crystal	case	theory	remark	shortest adsorbate–surface Ga–O distance (Ga of the adsorbate, O of the surface) [Å]	precursor Ga height above the top non-hydrogen atom of the undisturbed layer [Å]	adsorbate net charge from Bader analysis [e]
amorphous Al2O3 film surface with an areal OH density of 7.2/nm²	trimethylgallium adsorbed on a full inhibitor layer of (dimethylamino)trimethylsilane (bound by SiMe3(NMe2) + H* → SiC3H9* + C2H7N; 2.7 per nm²), less one molecule per cell,, cell footprint 1.11 nm²	r2SCAN+rVV10	one patch of a glass that a learned potential made; the slab has a lower form	2.07	-1.5	-0.05